First-principles data

| Crystal | Case | Functional | Remark | Result |
|---|---|---|---|---|
| In$_2$O$_3$ (amorphous) | O atom (bonded to 4 In; 3.64 Å from the defect) at an O vacancy (charge +2; the missing O was bonded to 3 In; nearest metals In at 2.4 Å, In at 2.6 Å, In at 2.8 Å, In at 3.8 Å and In at 3.9 Å) | HSE06 on r2SCAN geometries | such values missed their lab check; a learned potential made the glass | quadrupole coupling C_Q of ¹⁷O -3.02 MHz |
| InGaZnO$_4$ (amorphous) | O atom (bonded to 1 In and 3 Zn; 2.86 Å from the defect) at an O vacancy (charge +2; the missing O was bonded to 1 Ga and 2 Zn; nearest metals Zn at 1.9 Å, Ga at 2.1 Å, Zn at 2.6 Å, Zn at 2.8 Å and Zn at 3.3 Å) | DFT (r2SCAN) | such values missed their lab check; a learned potential made the glass; the sign means little, as η is near 1 | quadrupole coupling C_Q of ¹⁷O 1.99 MHz; field-gradient asymmetry η 0.90 |
| amorphous In-Ga-Zn oxide (In:Ga:Zn = 4:1:1) | O atom (of a hydroxyl; neighbours Zn at 2.08 Å (which has 4 O), In at 2.17 Å (5 O), In at 2.31 Å (5 O); H at 1.009 Å; 1.01 Å from the defect) at interstitial H (charge +1; as a hydroxyl; nearest metals Zn at 2.4 Å, In at 2.5 Å, In at 2.6 Å, In at 2.7 Å and In at 2.7 Å) | LAK on r2SCAN geometries | such values missed their lab check; a learned potential made the glass | quadrupole coupling C_Q of ¹⁷O -3.86 MHz; field-gradient asymmetry η 0.63 |
| a-InZnO (In:Zn = 2:1) | O atom (bonded to 3 In at 2.06 to 2.15 Å), undefected host, quenched structure no. 1 | HSE06 on r2SCAN geometries | such values missed their lab check; a learned potential made the glass | quadrupole coupling C_Q of ¹⁷O 5.31 MHz |
| amorphous indium gallium zinc oxide with an atomic ratio of In:Ga:Zn = 1:1:4 | O atom (bonded to 2 Ga and 1 Zn; 2.80 Å from the defect) at an O vacancy holding two H (charge 0; as two H on metals; the missing O was bonded to 1 Ga and 2 Zn; nearest metals Zn at 1.8 Å, Zn at 1.9 Å, Ga at 2.4 Å, Zn at 3.3 Å and Ga at 3.3 Å) | DFT (r2SCAN) | such values missed their lab check; a learned potential made the glass | quadrupole coupling C_Q of ¹⁷O 4.81 MHz; field-gradient asymmetry η 0.57 |
| a-InZnO (In:Zn = 1:1) | O atom (bonded to 3 In and 1 Zn; 3.63 Å from the defect) at interstitial H (charge +1; as a hydroxyl; nearest metals In at 2.5 Å, In at 2.6 Å, In at 2.9 Å, In at 3.2 Å and Zn at 3.2 Å) | LAK on r2SCAN geometries | such values missed their lab check; a learned potential made the glass; includes a lasting rearrangement of the glass | quadrupole coupling C_Q of ¹⁷O -2.62 MHz |
| a-GaZnO (Ga:Zn = 1:2) | O atom (of a hydroxyl; neighbours Ga at 1.92 Å (which has 4 O), Zn at 1.98 Å (4 O); H at 0.969 Å; 0.97 Å from the defect) at interstitial H (charge -1; as a hydroxyl; nearest metals Ga at 2.3 Å, Zn at 2.4 Å, Ga at 2.7 Å, Ga at 2.8 Å and Zn at 2.9 Å) | DFT (r2SCAN) | such values missed their lab check; a learned potential made the glass; metals trap two of the electrons, and in HSE06 such forms are almost never as stable as charge +1 | quadrupole coupling C_Q of ¹⁷O -6.44 MHz; field-gradient asymmetry η 0.61 |
| amorphous In-Ga-Zn oxide (In:Ga:Zn = 2:2:1) | O atom (bonded to 1 In and 2 Ga; 3.37 Å from the defect) at interstitial H (charge +1; as a hydroxyl; nearest metals In at 2.6 Å, In at 2.8 Å, In at 2.9 Å, In at 3.0 Å and Ga at 3.1 Å) | DFT (r2SCAN) | such values missed their lab check; a learned potential made the glass | quadrupole coupling C_Q of ¹⁷O 5.04 MHz; field-gradient asymmetry η 0.43 |
| amorphous indium gallium zinc oxide with an atomic ratio of In:Ga:Zn = 2:1:1 | O atom (bonded to 1 In and 2 Ga at 1.80 to 2.60 Å), undefected host, quenched structure no. 2 | HSE06 on r2SCAN geometries | such values missed their lab check; a learned potential made the glass | quadrupole coupling C_Q of ¹⁷O -5.66 MHz |
| amorphous indium gallium zinc oxide with an atomic ratio of In:Ga:Zn = 3:1:2 | O atom (bonded to 3 In at 2.08 to 2.10 Å), undefected host, quenched structure no. 4 | r2SCAN with semicore states | such values missed their lab check; a learned potential made the glass | quadrupole coupling C_Q of ¹⁷O 5.01 MHz |
| amorphous indium gallium zinc oxide with an atomic ratio of In:Ga:Zn = 4:2:3 | O atom (bonded to 1 Ga and 2 Zn; 2.37 Å from the defect) at interstitial H (charge +1; as a hydroxyl; nearest metals Zn at 2.5 Å, Zn at 2.7 Å, Zn at 2.8 Å, In at 2.9 Å and Ga at 3.6 Å) | LAK on r2SCAN geometries | such values missed their lab check; a learned potential made the glass | quadrupole coupling C_Q of ¹⁷O 4.35 MHz |
| amorphous indium gallium zinc oxide with an atomic ratio of In:Ga:Zn = 5:1:3 | O atom (bonded to 1 In, 1 Ga and 2 Zn; 3.92 Å from the defect) at an O vacancy (charge +2; the missing O was bonded to 2 In and 1 Zn; nearest metals Zn at 2.0 Å, In at 2.4 Å, In at 2.5 Å, In at 3.4 Å and In at 3.5 Å) | HSE06 on r2SCAN geometries | such values missed their lab check; a learned potential made the glass; the sign means little, as η is near 1 | quadrupole coupling C_Q of ¹⁷O -3.08 MHz |
| a-GaZnO (Ga:Zn = 1:1) | O atom (bonded to 1 Ga and 2 Zn; 3.50 Å from the defect) at an O vacancy (charge +2; the missing O was bonded to 1 Ga and 3 Zn; nearest metals Ga at 2.1 Å, Zn at 2.2 Å, Zn at 2.2 Å, Zn at 2.2 Å and Ga at 3.0 Å) | LAK on r2SCAN geometries | such values missed their lab check; a learned potential made the glass; includes a lasting rearrangement of the glass; the sign means little, as η is near 1 | quadrupole coupling C_Q of ¹⁷O 5.18 MHz |
| a-InGaO (In:Ga = 1:1) | O atom (bonded to 2 In and 1 Ga; 2.74 Å from the defect) at an O vacancy holding one H (charge +1; as H on metal; the missing O was bonded to 2 In and 1 Ga; nearest metals Ga at 1.7 Å, In at 2.1 Å, In at 2.8 Å, Ga at 3.1 Å and Ga at 3.2 Å) | HSE06 on r2SCAN geometries | such values missed their lab check; a learned potential made the glass | quadrupole coupling C_Q of ¹⁷O 5.16 MHz |
| amorphous indium gallium zinc oxide with an atomic ratio of In:Ga:Zn = 10:1:1 | O atom (bonded to 4 In; to 3 In without the defect; 3.89 Å from the defect) at an O vacancy holding two H (charge 0; as two H on metals; the missing O was bonded to 3 In and 1 Zn; nearest metals In at 2.1 Å, In at 2.2 Å, Zn at 2.3 Å, In at 3.1 Å and In at 3.2 Å) | DFT (r2SCAN) | such values missed their lab check; a learned potential made the glass | quadrupole coupling C_Q of ¹⁷O 3.68 MHz; field-gradient asymmetry η 0.59 |
| amorphous indium gallium zinc oxide with an atomic ratio of In:Ga:Zn = 1:3:2 | O atom (bonded to 1 Ga and 3 Zn at 1.87 to 1.98 Å), undefected host, quenched structure no. 1 | DFT (r2SCAN) | such values missed their lab check; a learned potential made the glass | quadrupole coupling C_Q of ¹⁷O 2.12 MHz; field-gradient asymmetry η 0.09 |
| amorphous indium gallium zinc oxide with an atomic ratio of In:Ga:Zn = 3:2:1 | O atom (of a hydroxyl; neighbours In at 2.15 Å (which has 6 O), In at 2.19 Å (5 O), Zn at 2.42 Å (5 O); H at 0.985 Å; 0.98 Å from the defect) at interstitial H (charge +1; as a hydroxyl; nearest metals In at 2.4 Å, In at 2.6 Å, Ga at 2.6 Å, Ga at 2.6 Å and Zn at 2.7 Å) | LAK on r2SCAN geometries | such values missed their lab check; a learned potential made the glass | quadrupole coupling C_Q of ¹⁷O -5.29 MHz; field-gradient asymmetry η 0.62 |
| amorphous Ga2O3 | O atom (bonded to 3 Ga; 2.44 Å from the defect) at an O vacancy holding one H (charge -1; as H on metal; the missing O was bonded to 4 Ga; nearest metals Ga at 1.9 Å, Ga at 2.1 Å, Ga at 2.2 Å, Ga at 2.3 Å and Ga at 3.2 Å) | LAK on r2SCAN geometries | such values missed their lab check; a learned potential made the glass; metals trap two of the electrons, and in HSE06 such forms are almost never as stable as charge +1 | quadrupole coupling C_Q of ¹⁷O -3.85 MHz |
| a-GaZnO (Ga:Zn = 5:1) | O atom (bonded to 3 Ga at 1.81 to 2.18 Å), undefected host, quenched structure no. 2 | DFT (r2SCAN) | such values missed their lab check; a learned potential made the glass | quadrupole coupling C_Q of ¹⁷O -4.72 MHz; field-gradient asymmetry η 0.55 |
| a-InZnO (In:Zn = 1:3) | O atom (bonded to 1 In and 3 Zn; 2.84 Å from the defect) at an O vacancy holding one H (charge +1; as H on metal; the missing O was bonded to 1 In and 3 Zn; nearest metals Zn at 1.9 Å, Zn at 2.0 Å, In at 2.3 Å, Zn at 2.4 Å and Zn at 3.1 Å) | DFT (r2SCAN) | such values missed their lab check; a learned potential made the glass | quadrupole coupling C_Q of ¹⁷O -2.30 MHz; field-gradient asymmetry η 0.29 |
| a-InGaO (In:Ga = 2:1) | O atom (bonded to 2 In and 1 Ga; 3.15 Å from the defect) at interstitial H (charge -1; as H on metal; nearest metals In at 1.9 Å, In at 1.9 Å, In at 2.8 Å, In at 3.0 Å and In at 3.3 Å) | HSE06 on r2SCAN geometries | such values missed their lab check; a learned potential made the glass; usually not the lowest form at this charge; includes a lasting rearrangement of the glass | quadrupole coupling C_Q of ¹⁷O 5.30 MHz |
| amorphous indium gallium zinc oxide with an atomic ratio of In:Ga:Zn = 1:2:1 | O atom (bonded to 1 In and 2 Ga; to 2 In and 1 Ga without the defect; 1.84 Å from the defect) at an O vacancy holding one H (charge -1; as H on metal; the missing O was bonded to 1 In, 1 Ga and 1 Zn; nearest metals In at 2.0 Å, Zn at 2.1 Å, Ga at 2.6 Å, Ga at 3.2 Å and Zn at 3.5 Å) | DFT (r2SCAN) | such values missed their lab check; a learned potential made the glass; metals trap two of the electrons, and in HSE06 such forms are almost never as stable as charge +1; includes a lasting rearrangement of the glass | quadrupole coupling C_Q of ¹⁷O 3.03 MHz; field-gradient asymmetry η 0.50 |